DFT results

* W2MoVO8 (010) surface (#35), thickness t = 10.2 Å: PBEsol+DMFT (remark: doubtful: the result may owe much to the strain of another method's geometry) maximum long-time d-shell magnetic moment in the paramagnetic phase 2.096 μB, largest unscreened (instantaneous) d-shell local moment 2.490 μB
* Sr2MnTeO6 (100) surface (#87), thickness t = 11.2 Å: PBEsol+DMFT (remark: not the ground state) maximum long-time d-shell magnetic moment in the paramagnetic phase 3.899 μB, largest unscreened (instantaneous) d-shell local moment 3.992 μB
* Ti4FeZn (110) surface (#123), thickness t = 4.2 Å: PBEsol+DMFT maximum long-time d-shell magnetic moment in the paramagnetic phase 0.601 μB, largest unscreened (instantaneous) d-shell local moment 1.804 μB, mass enhancement factor 1.485
* WNi2 (#191): PBEsol+DMFT maximum long-time d-shell magnetic moment in the paramagnetic phase 0.079 μB, largest unscreened (instantaneous) d-shell local moment 1.048 μB, mass enhancement factor 1.295
* zinc-blende CdS (#216), palladium replacing cadmium (PdCd), sublattice concentration 1/16: PBEsol+DMFT maximum long-time d-shell magnetic moment in the paramagnetic phase 0.984 μB, largest unscreened (instantaneous) d-shell local moment 1.204 μB
* full-Heusler MnCo2Ge, sodium replacing germanium (NaGe), 25% Na doping: PBEsol+DMFT maximum long-time d-shell magnetic moment in the paramagnetic phase 3.414 μB, largest unscreened (instantaneous) d-shell local moment 3.591 μB
* V2W3C2N3 (P3m1): PBEsol+DMFT maximum long-time d-shell magnetic moment in the paramagnetic phase 0.057 μB, largest unscreened (instantaneous) d-shell local moment 1.710 μB
* BaVSnF6 (P1): PBEsol+DMFT maximum long-time d-shell magnetic moment in the paramagnetic phase 2.953 μB, largest unscreened (instantaneous) d-shell local moment 2.997 μB
* Sc3Zn2In (#123), niobium replacing scandium (NbSc) (8-fold site), sublattice concentration 1/12: PBEsol+DMFT maximum long-time d-shell magnetic moment in the paramagnetic phase 0.214 μB, largest unscreened (instantaneous) d-shell local moment 1.831 μB
* TiVSn2S8 (#12), neutral interstitial vanadium, 24-atom simulation cell: PBEsol+DMFT maximum long-time d-shell magnetic moment in the paramagnetic phase 2.857 μB, largest unscreened (instantaneous) d-shell local moment 3.015 μB
* FeCo3Ni3 (R3m), (11-20) surface, 3.7 Å film: PBEsol+DMFT maximum long-time d-shell magnetic moment in the paramagnetic phase 2.669 μB, largest unscreened (instantaneous) d-shell local moment 2.854 μB
* MnFeS3 (100) surface (#11), thickness t = 11.1 Å: PBEsol+DMFT maximum long-time d-shell magnetic moment in the paramagnetic phase 3.233 μB, largest unscreened (instantaneous) d-shell local moment 3.461 μB
* Fe3Al (#225): PBEsol+DMFT maximum long-time d-shell magnetic moment in the paramagnetic phase 2.295 μB, largest unscreened (instantaneous) d-shell local moment 2.596 μB
* SrRuO3 (I4/mcm), In substituting for Sr, 1 in 8: PBEsol+DMFT maximum long-time d-shell magnetic moment in the paramagnetic phase 1.105 μB, largest unscreened (instantaneous) d-shell local moment 1.788 μB
* Ta10Nb3 (#2): PBEsol+DMFT maximum long-time d-shell magnetic moment in the paramagnetic phase 0.144 μB, largest unscreened (instantaneous) d-shell local moment 1.734 μB, mass enhancement factor 1.028
* Co (R-3m): PBEsol+DMFT maximum long-time d-shell magnetic moment in the paramagnetic phase 1.187 μB, largest unscreened (instantaneous) d-shell local moment 1.750 μB, mass enhancement factor 2.659
* TcPdO4 (#14): PBEsol+DMFT maximum long-time d-shell magnetic moment in the paramagnetic phase 0.582 μB, largest unscreened (instantaneous) d-shell local moment 1.806 μB, mass enhancement factor 1.535
* ordered VW0.5Mo0.5Te4 (#156), neutral vanadium monovacancy (v(V)) (site 1 of 2), 48-atom simulation cell: PBEsol+DMFT maximum long-time d-shell magnetic moment in the paramagnetic phase 0.800 μB, largest unscreened (instantaneous) d-shell local moment 2.021 μB
* Co7Si (#225), germanium replacing silicon (GeSi), sublattice concentration 1/4: PBEsol+DMFT maximum long-time d-shell magnetic moment in the paramagnetic phase 0.605 μB, largest unscreened (instantaneous) d-shell local moment 1.574 μB
* Mg11MnB4N12 (#139), intermediate pair configuration: PBEsol+DMFT maximum long-time d-shell magnetic moment in the paramagnetic phase 4.695 μB, largest unscreened (instantaneous) d-shell local moment 4.728 μB
* Ir2CoPt (#99), aluminum replacing cobalt (AlCo), sublattice concentration 1/8: PBEsol+DMFT maximum long-time d-shell magnetic moment in the paramagnetic phase 0.767 μB, largest unscreened (instantaneous) d-shell local moment 1.637 μB
* NaBaIrH6 (#216), nickel replacing iridium (NiIr), sublattice concentration 1/4: PBEsol+DMFT maximum long-time d-shell magnetic moment in the paramagnetic phase 0.176 μB, largest unscreened (instantaneous) d-shell local moment 0.945 μB
* SrLaNiO4 (#107): PBEsol+DMFT maximum long-time d-shell magnetic moment in the paramagnetic phase 0.601 μB, largest unscreened (instantaneous) d-shell local moment 1.366 μB
* MnRu2RhGa2 (#12): PBEsol+DMFT (remark: not the ground state) maximum long-time d-shell magnetic moment in the paramagnetic phase 3.315 μB, largest unscreened (instantaneous) d-shell local moment 3.543 μB